Simulation summary

Task: estimate the vdW-DF-cx result for TaMoSe4 in P-6m2 ((0001)-plane biaxial strain: -2.25%, cell clamped out of plane).
Answer: DOS near E_F (about ±0.2 eV) 0.444 states/eV per atom

Task: estimate the DFT (LDA) result for CaZn2Sb2 in P-3m1 ((0001) in-plane biaxial strain of +3%).
Answer: DOS near E_F (about ±0.2 eV) 0.101 states/eV per atom and mean in-plane normal stress in the tension-positive convention 3.090 GPa

Q: What does BLYP give for NiFe in P4/mmm?
A: The DOS near E_F (about ±0.2 eV) is 1.061 states/eV per atom, the spin polarisation in the vicinity of the Fermi level is -52.70 % and the largest single-site spin moment (m_max) is 2.410 μB.
Measurements on Fe0.5Ni0.5 (alloy, Fm-3m) find an ordered moment of 2.54 μB (single crystal, for Fe, 300 K, disordered, neutron scattering).

Task: estimate the DFT (r2SCAN) result for ThAu2 in P6/mmm (external pressure of 6 GPa).
Answer: DOS near E_F (about ±0.2 eV) 0.541 states/eV per atom and ⟨v_F⟩ 5.391 10⁵ m/s

Task: estimate the r2SCAN+D3(BJ) result for CuCdS2 in P-4m2 (external pressure of 4 GPa).
Answer: DOS near E_F (about ±0.2 eV) 0.728 states/eV per atom and ⟨v_F⟩ 3.167 10⁵ m/s

Q: What does DFT (r2SCAN) give for Ba2TaIrO6 in P4/mmm (+4.5% biaxial strain in the (001) plane, other dimensions held) (remark: doubtful: the average over energy may be far from the value at the Fermi level itself, and can even change the other way)?
A: The DOS near E_F (about ±0.2 eV) is 0.189 states/eV per atom.

Task: estimate the DFT-PBE result for Ga5AsSb4 in R3m ((10-10) in-plane biaxial strain of -1%).
Answer: DOS near E_F (about ±0.2 eV) 0.023 states/eV per atom

Q: What does DFT-PBE give for Co3NiSn4 in R3?
A: The DOS near E_F (about ±0.2 eV) is 0.486 states/eV per atom.

Q: What does DFT (r2SCAN) give for BiSbO2Te2 in Cmmm (on the lattice of BiSbO2Se2)?
A: The DOS near E_F (about ±0.2 eV) is 0.336 states/eV per atom.

Task: estimate the DFT (r2SCAN) result for Ni3Cu3Sn2 in Pm (uniaxial strain ∥ [100]: -1%).
Answer: DOS near E_F (about ±0.2 eV) 0.463 states/eV per atom, E(ε) − E(0) 0.477 meV atom⁻¹ and axial stress under uniaxial loading (tensile positive) -1.191 GPa

Task: estimate the DFT-PBE result for Ti2TaCu3 in P3m1.
Answer: DOS near E_F (about ±0.2 eV) 1.014 states/eV per atom

Q: What does PBE+D3(BJ) give for Nb2O3Se in P3m1?
A: The DOS near E_F (about ±0.2 eV) is 1.008 states/eV per atom.